According to r²SCAN, NiPdZn4 (C2/m, No. 12) has a wavelength (dip in reflectance) of 440 nm and a reflectance (dip in reflectance) of 53 %. At the r²SCAN level, LaRuZn3 (P21/m, No. 11) shows a wavelength (dip in reflectance) of 500 nm and a reflectance (dip in reflectance) of 51 %.